Calculated properties

Compound, System, Theory, Remark, Initial-state O 1s binding-energy shift (relative to its element's mean in the defect-free film) [eV], Initial-state O 1s binding-energy shift (relative to the same atom without the defect) [eV]
low-density amorphous InGaZnO₄ (4.75 g/cm³), "O atom (neighbours Zn at 1.85 Å (which has 3 O), Ga at 1.90 Å (4 O), In at 2.12 Å (3 O); 2.68 Å from the defect) at an O vacancy (charge 0; the missing O was bonded to 2 In and 1 Zn; nearest metals In at 2.1 Å, In at 2.2 Å, Zn at 2.5 Å, Zn at 2.8 Å and Zn at 3.6 Å)", r2SCAN meta-GGA, not checked against measurements; a learned potential made the glass; with the core hole its sign may differ, 0.42, 0.70